First-principles data

* bixbyite In2O3 (space group Ia-3), V(In)-mediated Zn(In) diffusion, path: the lowest for long-range travel, charge -4: DFT (PBEsol) (remark: the pair may not be bound; a rival form or path lies close; not checked against measurements) minimum eigenvalue of ΔP_ij = P_ij(saddle) − ⟨P_ij(ground state)⟩, averaged over orientations, P being the elastic dipole tensor (positive for expansion) -3.5 eV, intermediate principal component of the activation elastic dipole, saddle point minus orientation-averaged ground state (positive if it expands the crystal) 1.7 eV, largest eigenvalue of ΔP_ij = P_ij(saddle) − ⟨P_ij(ground state)⟩ averaged over orientations (positive for lattice expansion) 10.6 eV
* isolated neutral Fe–Pb diatomic system, lowest-lying state found, unrestricted orbitals: scalar-relativistic MP2 (remark: unlike r2SCAN's) N↑ − N↓ at 1.1 Å separation 2, N↑ − N↓ at 1.8 Å separation 6, N↑ − N↓ at 2 Å separation 6